First-principles data

According to rev-vdW-DF2, the transition state for S penetration into the Nb(110) surface (S coverage 1.6 atoms/nm², between the most stable subsurface sites at depths of up to 2.15 Å and 2.15–4.3 Å) has a height of S above the clean surface's top atoms of -1.63 Å, a distance from S to the nearest Nb of 2.24 Å and a Bader charge of S of -1.29 e.

At the BEEF-vdW on rev-vdW-DF2 geometries level, an ordered monolayer of the thiol C12H23F3S (R-SH → RS* + H*, R = 12,12,12-trifluorododecyl, H* on a surface anion) on bare α-Al2O3(0001) (remark: this kind of calculation missed its lab check; at one density or more, protons moved, so the layer isn't quite the equation's product; at one density or more, includes a rearrangement of the surface; at one density or more, a surface atom has sunk, which raises the work function, and another form may be as low) shows a packing density with the lowest energy per molecule (out of 2.56, 3.41 and 3.83) of 3.83 molecules/nm².

At the PBEsol ΔSCF on r2SCAN+rVV10 geometries level, a Cl atom (bonded to 3 Ta of the surface; one of 2 alike) of reacted HfCl4 (split into Cl2Hf (on Ta) and 2 × Cl (on Ta)) on bare θ-TaN(0001), ending in Ta (1.12 nm⁻² coverage) (remark: its lab check passed, but had no case like this; the surface is metastable, as it has a lower form; other products may be lower) shows a core-level Cl 2p3/2 binding energy (from the Fermi level, calibrated to one measured line) of 200.35 eV.

According to HSE06 on r2SCAN geometries, Ir interstitial in a-GeO2 (defect charge +2, E_F at mid-gap, mean over cells (lowest-energy site in each)) (remark: not checked against measurements; a learned potential made the glass) has a solution energy (against a free Ir atom) of -3.37 eV.